DFT results

According to DD-PBE0 on HSE06 geometries, the C<sub>Si</sub>–H<sub>i</sub> center in beta-silicon nitride (space group P6<sub>3</sub>/m) (charge 0, spin 1/2, about Cs symmetry, nucleus: N with 1 C at 1.44 Å and 2 Si at 1.77 Å, 1.44 Å from the atom with the most spin) (remark: this charge is never the stable one) has an isotropic ¹⁴N hyperfine coupling a of -2.15 MHz, an axial ¹⁴N hyperfine coupling b (A∥ = a + 2b) of 4.45 MHz and a net spin on the atom (in its Voronoi cell) of 0.081 electrons.